Computed values

With Boltzmann equation in r²SCAN, we obtain for monoclinic Cu2HgGeTeS3 (space group No. 8) a fraction of the phonon thermal conductivity carried by interband tunneling at 300 K (r2SCAN BTE) of 7.33 %, a maximum-to-minimum directional phonon thermal conductivity ratio at 300 K from the r²SCAN functional of 1.4, a lowest directional κ_L at 300 K (r2SCAN) of 1.04 W m-1 K-1, an average frequency-normalised phonon broadening at 300 K at the r2SCAN level of 4.1 % and a r2SCAN BTE lattice thermal conductivity at 300 K, averaged over x, y and z of 1.31 W m-1 K-1.
Calculations on monoclinic In7Ir9S24 (space group No. 12) with r²SCAN+rVV10 yield a formation energy per atom of -0.6 eV/atom.